{"formula": "amorphous Al2O3 capacitor with TaN(001) electrodes and 4.8 excess O atoms per nm²", "case": "N atom (bonded to 5 Ta at 2.06 to 2.26 Å; in the electrode's outer plane) in a stack", "xc": "PBEsol ΔSCF on r²SCAN geometries", "remark": "atoms' shifts narrowly missed their lab check; one small model of the interface; the stack has a lower, rebuilt form", "N 1s binding energy relative to the Fermi level, calibrated to one measured line [eV]": 398.21, "N 1s core-level shift relative to the mean binding energy inside the electrode [eV]": -0.22, "N 1s BE shift due to initial-state effects, relative to the average BE inside the electrode [eV]": -0.26, "core-hole screening contribution to the N 1s binding energy shift from the average line position inside the electrode [eV]": 0.04}